DFT results

We ran r2SCAN meta-GGA on Mg2Ir5GaB2 [P4/mbm] and found that its depth of absorption at 30.4 nm by TDDFT is 15.4 nm, its depth of absorption at 58.4 nm by TDDFT is 6.8 nm, its reflectance at 30.4 nm by TDDFT is 1.44 % and its reflectance at 58.4 nm by TDDFT is 21.6 %.

We ran r2SCAN+rVV10 on ordered PbI0.5BrCl0.5 [Pmc21] and found that its volume is 30.8 Å³/atom.

We ran r2SCAN meta-GGA on RbAgSe [Cmcm] and found that its electronic permittivity by r2SCAN is 4.39.

We ran r2SCAN+rVV10, from the optical spectrum on Hg9O [R-3m] and found that its plasma energy of the free electrons is 5.39 eV.

We ran r2SCAN+D4 on MoO2S [Amm2] and found that its electron effective mass is 0.17 m_e.

We ran r2SCAN meta-GGA on LiZrSiAs [P4/nmm] and found that its density is 5.00 g/cm³, its energy above competing phases is 0 meV/atom, its cohesive energy is 4.59 eV/atom and its states at Fermi level is 0.16 per eV per atom.

We ran r2SCAN, of the electrons alone, at long wavelengths on Rb2NaInF6 [Fm-3m] and found that its refractive index is 1.450 and its birefringence is 0.000.

When PtCuIn3Sn [Pmm2] (wavelength: 900, thickness: 10) is calculated with PBEsol, for the best-conducting or the mean polarisation, the energy of the lowest plasmon for the best-conducting or the mean polarisation is 12.64 eV.